Computed values

We ran PBE+D3 on the (110) surface of AlSb (F-43m) (10.9 Å film) and found that its valence band maximum below the vacuum level is 4.67 eV. In experiments on it, the ionisation energy is 5.22 eV (single crystal, (110) face, 2e+17 carriers per cm³, 300 K, p-type, photoemission threshold).
We ran PBE+D3(BJ) on a nanosheet of BiSbTe$_{3}$ (#8) (1L) (remark: doubtful) and found that its valence band maximum below the vacuum level is 4.22 eV.
When the (010) face of germanium(IV) selenide (GeSe$_{2}$) (#43) (22.1 Å thick film) is calculated with PW91, the valence band maximum below the vacuum level is 5.78 eV.
We ran HSE06@PBE on the (111) face of caesium hafnium chloride (Cs$_{2}$HfCl$_{6}$) (#225) (5.9 Å thick film) and found that its valence band maximum below the vacuum level is 7.83 eV.
When CdHgSSe(11-20) (#160) (6.4 Å thick film) is calculated with DFT (PBE), the valence band maximum below the vacuum level is 5.54 eV.
We ran HSE06@PBE on the (11-20) surface of Sn2GeSeTe2 (P3m1) (4.3 Å film) and found that its valence band maximum below the vacuum level is 5.03 eV.
When a nanosheet of Al$_{2}$SeS (#156) (2-layer-thick film) is calculated with PBE+D3(BJ), the valence band maximum below the vacuum level is 5.80 eV.
We ran WC on the (100) face of AISe (AgInSe$_{2}$) (#129) (7.9 Å thick film) and found that its valence band maximum below the vacuum level is 4.62 eV.
When zinc-blende gallium mononitride(110) (4.9 Å thick film) is calculated with WC, the valence band maximum below the vacuum level is 5.53 eV. Measurements on GaN (P63mc) find an ionisation energy of 7.5 eV (p-type; sum of electron affinity and band gap).
When InAlPAs(11-20) (#160) (8.2 Å thick film) is calculated with DFT (PBE), the valence band maximum below the vacuum level is 5.31 eV.
When a nanosheet of Sn$_{2}$S$_{3}$Se (#8) (1L) is calculated with HSE06@PBE (remark: doubtful), the valence band maximum below the vacuum level is 6.76 eV.
When the (100) surface of MgTaNbO6 (P-421m) (9.5 Å film) is calculated with HSE06@PBE, the valence band maximum below the vacuum level is 9.22 eV.